PBE predicts that a (11-20) slab of rhombohedral CaZrSb2 (calcium zirconium antimonide) (#166) (film thickness 4.2 Å) has a CBM depth below vacuum of 3.71 eV. r2SCAN predicts that a (111) slab of diamond (C) (H-terminated 4.1 Å slab) has a CBM depth below vacuum of 0.65 eV. LAK predicts that a (010)-oriented monoclinic BiSbSeTe2 surface (#8) (film thickness 4.2 Å) has a CBM depth below vacuum of 3.43 eV. SCAN gives the (110) surface of MgGeP2 (I-42d) (4.1 Å film) a CBM depth below vacuum of 4.35 eV.